Simulation summary

formula & space group & theory & remark & E_f [eV/atom] \\
\hline
CuInI4 & P-3m1 & LDA & - & -0.6 \\
Ga3PAs2 & I-4m2 & PET-OMAD-S (machine-learned potential) & - & -0.3 \\
Ge2Mo3C3Sn2 & P3m1 & rev-vdW-DF2 & - & 0.5 \\
BaNiSTe & Pmm2 & WC & - & -1.0 \\
CdHgBr4 & C2/m & PBE+D3(BJ) & - & -0.8 \\
Mn3SnO & P-4m2 & GGA-PBE & doubtful & -0.3 \\
Sr2ScTaO6 & P4/mmm & LAK & doubtful: it includes the strain energy of another functional's geometry & -3.5 \\
W6PtAl & Pm-3 & MACE-MPA-0 (machine-learned potential) & - & 0.0 \\
GeWO5 & Amm2 & GGA-PBE & - & -1.7 \\
Al8As7Sb & Pm & vdW-DF-C09 & doubtful: it includes the strain energy of another functional's geometry & -0.4 \\
InCuP2O6 & C2 & MACE-MPA-0+D3(BJ) (machine-learned potential) & - & -1.6 \\
Tc2Al & I4/mmm & GGA-PBE & doubtful: it includes the strain energy of another functional's geometry & -0.4 \\
Pb2Si2CGe3 & Pm & PBE+D3 & - & 0.4 \\
FePTe3 & C2/m & rev-vdW-DF2 & - & 0.0 \\
CuAlTe2 & Amm2 & PBE+D3 & - & -0.1 \\
InGa3As2Sb2 & Amm2 & SCAN & doubtful: it includes the strain energy of another functional's geometry & -0.2 \\